Crystal & Case & Theory & Remark & Result \\
\hline
H$_3$PO$_4$-mediated Si–N bond hydrolysis in Si(CH$_3$)$_2$(NH$_2$)–NHSiH$_3$ (SiCN cluster model) in water & associative pathway, 3 additional explicit waters, etchant concentration 1 mol/L & r²SCAN-D4/SMD//B3LYP-D4 & this method missed its lab check; ωB97M-V's Si-N barriers are far below those from measured etch rates & largest free energy barrier at 25 °C measured from the reactants or any preceding minimum 40.6 kJ mol⁻¹; log10 of the pseudo-first-order Eyring rate constant per bond in s⁻¹ at 25 °C and 1 mol/L etchant 5.7 \\
aqueous oxidation of the Si-H bond of Si(SiH3)(PH2)(OH)-H (a cluster model of silicon with phosphorus) by HO2⁻ & microsolvated by 3 additional H2O, c(etchant) = 1 mol/L, oxidation in multiple steps & ωB97M-V/C-PCM//B3LYP-D4 & this method missed its lab check; probably too high, as this functional overestimates saddles with a long O-O bond & largest free energy barrier at 25 °C measured from the reactants or any preceding minimum 56.7 kJ mol⁻¹; log10 of the pseudo-first-order Eyring rate constant per bond in s⁻¹ at 25 °C and 1 mol/L etchant 2.9 \\
the aqueous cleavage of the Si-O bond of Si(OH)2F-OSiH3 (a cluster model of SiO2) by NH2O⁻ & 3 further explicit waters, etchant at 1 mol/L, associative path & r²SCAN-D4/SMD//B3LYP-D4 & this method missed its lab check & largest free energy barrier at 25 °C measured from the reactants or any preceding minimum 62.8 kJ mol⁻¹; log10 of the pseudo-first-order Eyring rate constant per bond in s⁻¹ at 25 °C and 1 mol/L etchant 1.8 \\
Si–N bond cleavage by aqueous OH⁻ in the silicon nitride cluster model Si(NH$_2$)F$_2$-NHSiH$_3$ & 3 additional explicit waters, etchant concentration 1 mol/L, associative mechanism, alternative to the lowest-energy path located & DLPNO-CCSD(T)/CBS//B3LYP-D4 plus ωB97M-V/SMD solvation & this method missed its lab check; ωB97M-V's Si-N barriers are far below those from measured etch rates & largest free energy barrier at 25 °C measured from the reactants or any preceding minimum 55.6 kJ mol⁻¹ \\
the aqueous cleavage of the Si-F bond of SiH2(SiH3)-F (a cluster model of silicon after a halogen's etch) by water (helped by HF) & 3 further explicit waters, etchant at 1 mol/L, associative path & PBE0-D3(BJ)/SMD//B3LYP-D4 & this method missed its lab check & largest free energy barrier at 25 °C measured from the reactants or any preceding minimum 59.0 kJ mol⁻¹; log10 of the pseudo-first-order Eyring rate constant per bond in s⁻¹ at 25 °C and 1 mol/L etchant 2.5 \\
the aqueous cleavage of the Si-O bond of Si(OH)3-OHf(OH)3 (a cluster model of a silicate of Hf) by HF with H3O⁺ & 3 further explicit waters, etchant at 1 mol/L, its parts already together, associative path & ωB97M-V/SMD//B3LYP-D4 & this method missed its lab check; the metal has fewer neighbors than in many solids, so may react far more easily than its film; the metal may hold too few waters; forms with a further bridge, which can be much lower, were left out & largest free energy barrier at 25 °C measured from the reactants or any preceding minimum 59.3 kJ mol⁻¹; log10 of the reaction rate per bond in 1/s from the Eyring equation at 25 °C with the preassociated etchant complex at 1 M 2.4 \\
Si–O scission (cluster: Si(CH$_3$)(OH)$_2$-OSiH$_3$, model for: low-k SiCOH, etchant: aq. H$_3$PO$_4$ with H$_3$O⁺) & associative mechanism, 3 additional explicit waters, preformed etchant complex at 1 mol/L & LC-ωPBE-D3(BJ)/SMD//B3LYP-D4 & this method missed its lab check & largest free energy barrier at 25 °C measured from the reactants or any preceding minimum 72.6 kJ mol⁻¹; log10 of the reaction rate per bond in 1/s from the Eyring equation at 25 °C with the preassociated etchant complex at 1 M 0.1 \\
aqueous cleavage of the P-O bond of [P(O)(OH)2-OP(O)2(OH)]⁻ by water & 3 additional explicit water molecules, pure water, direct pathway without an adduct & PBE0-D3(BJ)/SMD//B3LYP-D4 & this method missed its lab check & largest free energy barrier at 25 °C measured from the reactants or any preceding minimum 124.2 kJ mol⁻¹; log₁₀(k$_{TST}$/s⁻¹) per bond (pure H₂O, 25 °C) -9.0 \\
aqueous oxidation of the Si-Si bond of Si(OH)-Si under the dimer of a nine-atom cage cut from Si(100) and capped with H (a cluster model of silicon) by peracetic acid & etchant conc. 1 M, 3 added explicit waters, alternate to the lowest path located, single-step oxidation mechanism & PBE0-D3(BJ)/SMD//B3LYP-D4 & this method missed its lab check & largest free energy barrier at 25 °C measured from the reactants or any preceding minimum 74.0 kJ mol⁻¹ \\
Si-O bond breaking by HF (aqueous, SiO_xN_y cluster model Si(NH$_2$)$_3$-OSiH$_3$) & associative pathway, 3 additional explicit waters, etchant concentration 1 mol/L & LC-ωPBE-D3(BJ)/SMD//B3LYP-D4 & this method missed its lab check; probably overstates the barrier, as another protonated group would leave first & overall free-energy barrier ΔG‡ (25 °C, largest climb from the reactants or any earlier minimum, even an off-pathway one) 71.8 kJ mol⁻¹; log10 of the pseudo-first-order Eyring rate constant per bond in s⁻¹ at 25 °C and 1 mol/L etchant 0.2 \\
hydrolytic splitting of the B(OH)$_2$-OSi(OH)$_3$ cluster (borosilicate glass model) at its B-O linkage by H$_3$O⁺ in acidic aqueous solution & 1 further explicit water, etchant at 1 mol/L, associative path & DLPNO-CCSD(T)/CBS//B3LYP-D4 plus ωB97M-V/SMD solvation & this method missed its lab check; with so few waters the separated reactants lie too high, so the etchant seems too reactive & largest free energy barrier at 25 °C measured from the reactants or any preceding minimum 79.4 kJ mol⁻¹; log10 of the pseudo-first-order Eyring rate constant per bond in s⁻¹ at 25 °C and 1 mol/L etchant -1.1 \\
the aqueous cleavage of the Si-O bond of Si(OSiH3)3-OH (a cluster model of SiO2) by HF with HCl & 3 further explicit waters, etchant at 1 mol/L, its parts already together, associative path & PBE0-D3(BJ)/SMD//B3LYP-D4 & this method missed its lab check & largest free energy barrier at 25 °C measured from the reactants or any preceding minimum 70.0 kJ mol⁻¹; log10 of the reaction rate per bond in 1/s from the Eyring equation at 25 °C with the preassociated etchant complex at 1 M 0.5 \\